First-principles data

Ru substituting for Ti at the coincidence interface of C54 TiSi2(001) with Ru(0001), one impurity atom per 0.79 nm², supercell of 1:3 surface unit cells, 29.9° in-plane rotation, 2% and 1.4% strain applied to ruthenium, indexed with a < b < c
functional: r2SCAN
remark: not checked against measurements; an idealized interface, with no sites tried inside the Ru; the conductor would break within itself first
free surface segregation energy, bulk TiSi2 substitutional site → TiSi2 fracture surface (negative when surface-bound): -0.64 eV

Mn-for-Si substitutional defect at the coincidence heterointerface between C54 TiSi2(001) and two stacked graphene sheets, 0.59 nm² of interface per solute atom, supercell of 1:4 surface unit cells, rotated 0.1°, graphene strain -2.8% and -3.4%, cell setting with a shortest and c longest
functional: r2SCAN+rVV10
remark: not checked against measurements; an idealized interface, with no sites tried inside the graphene; the fracture surfaces are metastable
free surface segregation energy, bulk TiSi2 substitutional site → TiSi2 fracture surface (negative when surface-bound): -1.79 eV

Mo substituting for Ti at the coincidence interface of C54 TiSi2(001) with Si-terminated 3C-SiC(111), one solute atom per 0.59 nm², matched at 3:7 surface cells, rotated by 10.7°, SiC strained by 1.6% and 1%, with a the shortest axis and c the longest
functional: r2SCAN
remark: not checked against measurements; an idealized interface, with no sites tried inside the SiC
free surface segregation energy, bulk TiSi2 substitutional site → TiSi2 fracture surface (negative when surface-bound): 0.17 eV